Simulation summary

- unsupported 6-cation-layer (001) slab cleaved from ferroelectric o-Hf0.5Zr0.5O2 (Pca21), polar c axis, alternate Hf and Zr layers, 1 × 2 in-plane cell, OH⁻/H⁺ passivation (2 of each, OH⁻ on the positive face, H⁺ on the negative face), 1 Ba-for-Hf substitution and 1 O vacancy per 53 Å² cell, dopants in the middle of the film: LDA on r²SCAN+rVV10 geometries (remark: not checked against measurements; includes a rearrangement of a face) Ba incorporation energy per Ba (rock-salt BaO in, monoclinic HfO2 out) 0.268 eV per Ba
- vacuum-separated ZrO2 (001) slab containing 6 cation layers and constructed from the monoclinic structure (space group P21/c), 2×1 cell, bare, 1 Al on Zr sites and 1 F on O sites per 54 Å² cell, dopants in the middle layers: LDA on r²SCAN+rVV10 geometries (remark: not checked against measurements) solution energy per aluminium atom from corundum and HF, releasing monoclinic ZrO2 and H2O 0.292 eV per Al, vacuum-level step change abs(ΔE_vac(doped) − ΔE_vac(undoped)) 0.11 eV
- zinc-blende SiC, P–vacancy defect pair (P_Si–V_C), 3C polytype, charge 0, spin 1/2, about Cs symmetry, nucleus: Si with 3 C at 1.88 to 1.98 Å, 3.03 Å from the atom with the most spin, mean of 2 alike: PBEsol on HSE06 geometries (remark: another electronic state than HSE06's) spin-up minus spin-down electron count in the atom's Voronoi cell 0.029 electrons
- the reaction W(CO)6(g) + 6 CH3OH(g) → W(s) + 12 HCHO(g): optB88-vdW//rev-vdW-DF2 (remark: this method missed its lab check, putting depositions too far uphill) electronic energy of reaction 9.43 eV, Gibbs reaction energy at 200 °C, all gases at 1 bar each 5.12 eV, Gibbs reaction energy at 300 °C, all gases at 1 bar each 4.41 eV, Gibbs reaction energy at 400 °C, all gases at 1 bar each 3.71 eV
- polar Pca2₁ Hf0.5Zr0.5O2 containing Ba on 6.25% of cation sites together with compensating O-site vacancies on 3.12% of O sites, (001) thin film, -2% epitaxial strain, one Hf15Zr15Ba2O62 SQS supercell, lowest unconstrained path found for ferroelectric switching of 32 f.u.: HSE06 on r²SCAN+rVV10 geometries (remark: not checked against measurements; the path passes a structure below both polar states) polarization switching barrier 13.9 meV per formula unit
- Cd-doped InAlP2 (P-4m2, 3.12% of Al sites substituted, 3.4×10²⁰ cm⁻³), ordered alloy supercell, periodic charge-neutral doping, pristine r2SCAN lattice constants, SOC not included: TASK on r²SCAN geometries (remark: not checked against measurements) distance of the Fermi level below the top of the valence band when as many holes are added to the undoped host's rigid bands 0.155 eV, DOS(E_F) of the pristine host under equivalent rigid-band hole doping 4.1e+21 per eV per cm³
- Cl/Si0.5Ge0.5(100)-(2×1) with two Cl per dimer, one on each atom, surface Ge atom (bonded to 2 Si and Ge, and to Si of the adsorbate; 1.9 Å below the adsorbate-free surface's top heavy atom) beside reacted Si2H6 (split into ClH3Si (with Cl from the slab, with no bond to the surface) and SiH3 (on Ge)), adsorbed at a surface density of 0.82 × 10¹⁴ per cm²: PBEsol ΔSCF on r²SCAN+rVV10 geometries (remark: its lab check passed, but had no case like this; one random arrangement of the alloy; a 3p hole stands in for the 3d one; other products may be lower) Ge 3d5/2 binding energy (referenced to the vacuum level of the adsorbate-free surface, calibrated to one measured line) 34.86 eV, Ge 3d5/2 core-level shift with respect to the substrate line -0.10 eV
- amorphous In-Zn-O with In:Zn = 1:5, Zn atom (bonded to 4 O at 1.98 to 2.07 Å), defect-free, melt-quenched sample 5: r²SCAN with semicore states (remark: such values missed their lab check; a learned potential made the glass) C_Q (e²qQ/h) of ⁶⁷Zn 20.9 MHz